Simulation summary

Formula & Space group & System & Functional & Remark & Transition level above valence band (0/-2) [eV] & Pressure coefficient of the transition level's height above the valence band (0/-2) [meV/GPa] & Pressure coefficient of the transition level's depth below the conduction band (0/-2) [meV/GPa] \\
\hline
α-Al$_2$O$_3$ & No. 167 & O$_{i}$-Ga$_{Al}$ complex, minimum-energy configuration at every charge state & DD-r2SCAN & not checked against measurements & 5.28 & 10 & 40 \\